one N guest atom on suspended monolayer graphene with a six-vacancy pore (one ring), at its landing spot on the sheet; r²SCAN+rVV10; size of the largest atomic moment that opposes the main one (in its PAW sphere): 0.58 μB; size of the largest atomic moment (in its PAW sphere): 0.58 μB